DFT results

crystal  space group  case  theory  result
Sr$_{2}$AgGa$_{3}$Ge$_{4}$  C222  point defect $\mathrm{Sb_{Ge}}$ (site 1 of 3), 1 out of 12  r²SCAN  density of states within about 0.4 eV of the Fermi energy 0.289 states/eV per atom
SrZn2  P63/mmc  (10-10) surface, 5.0 Å film  PBEsol  E$_{vac}$ − E$_{F}$ 2.51 eV
TaMo8  I4/mmm  -  SevenNet-0 (machine-learned potential)  Voigt–Reuss–Hill shear modulus 31.46 GPa; Young's modulus (Voigt–Reuss–Hill average) 90.37 GPa; second-order elastic constant C$_{11}$ 288.2 GPa; second-order elastic constant C$_{12}$ 204.1 GPa; second-order elastic constant C$_{13}$ 208.0 GPa; second-order elastic constant C$_{33}$ 309.7 GPa
K$_{2}$SrZn$_{2}$Se$_{2}$S$_{2}$  Cm  -  r²SCAN  harmonic mean of the directional hole effective masses 0.876 m0; mixing energy relative to K$_{2}$SrZn$_{2}$S$_{4}$ and K$_{2}$SrZn$_{2}$Se$_{4}$ in the C2/m structure 4.614 meV/atom